Computed values

When RbHSO₄ (rubidium hydrogen sulfate) [P1] is calculated with HSE, the theoretical band gap is 7.33 eV.
We ran DD-r2SCANH with spin-orbit coupling on YAgSe₂ [P3̄m1] and found that its excess of the least direct gap over the band gap by DD-r2SCANH is 0.48 eV.